Calculated properties

According to DFT (r2SCAN), ordered Ga0.25Al0.75P (P-43m) has a volume of 20.4 Å³/atom.
At the r²SCAN, without spin-orbit coupling, over all directions level, ZnAlAsS (Pmm2) shows a mean electron effective mass of 0.30 m_e.
At the a fit to the RPA's screening (on r²SCAN's bands) level, BiInO3 (Pna2_1) shows an inverse range of the screening of 1.36 Å⁻¹.
According to DD-r²SCANH with spin-orbit coupling, Al2Ge2O7 (C2/c) has an excess of the least direct gap over the band gap by DD-r2SCANH of 0.00 eV.
According to r²SCAN+rVV10, the (101) surface of L10 PdZn (P4/mmm) has a work function of 4.82 eV.
According to DFT (r2SCAN), MnFeB (C2/m) has a volume of 9.4 Å³/atom.
According to r²SCAN+rVV10, the (010) surface of SnGeSe2 (Pmc21) has a surface energy of 0.37 J/m2.
At the DFT (r2SCAN) level, F in an interstitial position (F_i) in MnFeCo6 (Amm2) shows a binding energy of one added F atom of -0.58 eV, a volume that one added F atom takes up of 14.0 Å³ and a change of the cell's net moment with one F atom added of 0.76 μB.
According to DFT (r2SCAN), RuNbO4 (Cmmm) (remark: the magnetic order is undecided) has a largest atomic moment of 0.74 μB, a magnetisation of 0.21 T, a size of the spin polarisation at Fermi level of 68 % and a lead of parallel spins over the best other order of 3 meV per magnetic atom.
According to DFT (r2SCAN), ZrNb3Al2C2 (Cm) has a net magnetic moment of 0.00 μB/atom.
According to hybrid DFT (HSE06), alpha-GaGeTe has a calculated band gap of 1.09 eV.
According to BEEF-vdW, on RPBE's structures, the (101) surface of Cu6ZnAl3 (P21/m) has an adsorption energy of S by BEEF-vdW of -1.22 eV.